Computed values

Compound	Space group	Theory	Result
Zr3CBi	Cmcm	r²SCAN	optical reflectivity R at 450 nm 40 %; optical reflectivity R at 550 nm 43 %; optical reflectivity R at 633 nm 48 %; optical reflectivity R at 650 nm 48 %
V2Mn4Al3	P-3m1	r²SCAN	plasma frequency 1.71 eV; rms Fermi velocity ⟨v_F²⟩^(1/2) 1.85 ×10⁵ m/s; ρ·λ 35.0 ×10⁻¹⁶ Ω m²; min. plasma freq. 1.00 eV; maximum Drude plasma frequency 1.97 eV; ρ × λ (best axis) 27.0 ×10⁻¹⁶ Ω m²
SrAu2Bi4	Cmmm, no. 65	r2SCAN+rVV10	plasma frequency 4.48 eV; rms Fermi velocity ⟨v_F²⟩^(1/2) 7.51 ×10⁵ m/s; ρ·λ 20.3 ×10⁻¹⁶ Ω m²; min. plasma freq. 3.48 eV; maximum Drude plasma frequency 4.98 eV; ρ × λ (best axis) 17.1 ×10⁻¹⁶ Ω m²
YV2Co10	Immm, no. 71	r²SCAN	E_f -0.05 eV/atom